Simulation summary

r2SCAN meta-GGA run on CaLu₂ZrO₆ (space group R3) finished: electron effective mass = 0.64 m0
r2SCAN meta-GGA run on Ba₃ZnO₄ (space group Amm2) finished: electron effective mass = 0.44 m0
TASK run on Li₅NI₂ (space group Immm), constrained to the Li₅NBr₂ lattice finished: electron effective mass = 0.39 m0
DFT (PBEsol) run on Na₂LaYS₄ (space group I-4m2) finished: electron effective mass = 0.42 m0
r2SCAN meta-GGA run on 15R-silicon carbide finished: electron effective mass = 0.35 m0; vs experimental value: electron mass 1 m_e (15R)
MS0 run on CdInGaGeN₄ (space group I-4), under uniaxial strain of -3% in the [100] direction, other dimensions fixed finished: electron effective mass = 0.10 m0
r2SCAN meta-GGA run on Li₄Sc₂Al₂Se₃S₅ (space group P1) (remark: doubtful) finished: electron effective mass = 1.12 m0
rSCAN run on K3Tl2Br5 (space group I4/mmm) finished: electron effective mass = 0.40 m0